Within HSE, Au substituting for Cr in BaCrP2O7 (space group P-1) (1 in 4) is found to have a cell length a of 5.439 Å, a unit-cell edge length b of 7.341 Å, a unit-cell parameter c of 7.633 Å, an average bond length at the dopant site (4 nearest neighbors) of 2.391 Å and a ΔV_atom/V_atom of 0.032 %.
Within HSEsol, a (112̄0)-oriented CsICl₆ surface (space group No. 166) (t_film = 20.0 Å) is found to have a calculated lowest direct bandgap of 3.084 eV.
As replacing S (site 3 of 4) in Cd₆ZnS₄Se₃ (space group No. 160) (1/12 substitution) was studied in r²SCAN+D3(BJ)-ATM (remark: doubtful: it includes the strain energy of another functional's geometry), where its substitution energy equals 2.63 eV.
Sr₂La₂MgIn₃ (space group No. 160) was studied in vdW-DF-C09 (remark: doubtful: it includes the strain energy of another functional's geometry), where its mixing enthalpy with respect to R3̄m La₄MgIn₃ and R3̄m Sr₄MgIn₃ equals 28.04 meV/atom.
A neutral Sc-site vacancy in Mg₂ScVO₆ (space group No. 146) (40 atoms per supercell) was studied in r²SCAN, where its net spin magnetic moment per cell equals 2.997 Bohr magnetons and its largest local spin magnetic moment μ_spin equals 0.602 Bohr magnetons.
a (100)-oriented AuAg₄In surface (space group No. 12) (t_film = 17.3 Å) was studied in r²SCAN+SOC (remark: doubtful: it includes the strain energy of another functional's geometry), where its specific surface energy equals 0.95 J m-2.
a (112̄0)-oriented Ta₂WMoP₄ surface (space group No. 187) (t_film = 6.5 Å) was studied in HSE, where its average DOS within approximately ±0.2 eV of the Fermi level equals 0.646 states/eV per atom.
Si replacing Cr (6-fold site) in C14 TiCr₂ (1/24 substitution) was studied in HSE, where its average DOS within approximately ±0.4 eV of the Fermi level equals 0.479 states/eV per atom.